Computed values

Q: What does PBEsol ΔSCF on r2SCAN+rVV10 geometries give for a surface Ru atom (bonded to 9 Ru, and to 2 C and Ru of the adsorbate; 0.2 Å above the adsorbate-free surface's top heavy atom) beside reacted RuCp2 (split into C10H9Ru (on Ru) and H (on Ru)) on uncovered (0001) face of ruthenium (at a coverage of 0.99/nm²) (remark: its lab check passed, but had no case like this; other products may be lower)?
A: The Ru 3d5/2 core-level binding energy relative to EF (calibrated against one experimental peak) is 279.95 eV and the ΔBE(Ru 3d5/2) vs. the substrate peak is -0.05 eV.

Q: What does RPBE ΔSCF on r2SCAN+rVV10 geometries give for a surface Ru atom (bonded to H, 6 Al and 4 Ru, and to Si of the adsorbate; 0.1 Å above the adsorbate-free surface's top heavy atom; one of 2 alike) beside reacted trisilylamine (split into H4NSi3 (on Al and Ru) and 5 × H (on Ru)) on bare RuAl(110) surface (at a coverage of 1.00/nm²) (remark: its lab check passed, but had no case like this; its calibration, in a metal, may not carry over; other products may be lower)?
A: The Ru 3d5/2 core-level binding energy relative to EF (calibrated against one experimental peak) is 278.94 eV.